Calculated properties

With r²SCAN, we obtain for Cl substituting for Ti at the (113) twin boundary in C54 TiSi2 (1.4 solute atoms per nm², with a the shortest axis and c the longest) a min. Cl-Ti interatomic distance, d_min of 2.45 Å, a min. Cl-Si interatomic distance, d_min of 2.65 Å, a Cl solute Bader net charge of -0.74 e and a solute-induced expansion normal to the boundary (relative to the clean boundary) of 0.13 Å.